DFT results

Formula; Space group; Theory; Spectral bandwidth of optical hyperbolicity [eV]; Chroma C*; L*; a*; Color coordinate b*; Minimum plasma frequency over polarization directions [eV]
Pt3C2O2; P-31m, no. 162; r2SCAN+rVV10; 1.39; 5; 68; 3; 5; 0.10
VNiSb; P63/mmc; r2SCAN meta-GGA; 0.00; 3; 76; 0.00; 3; 2.44
PtMg4Ba; Cmcm, no. 63; r2SCAN+rVV10; 0.00; 6; 86; -1; 6; 3.19
In3Lu; Pm-3m, no. 221; r2SCAN meta-GGA; 0.00; 3; 89; -1; 3; 6.69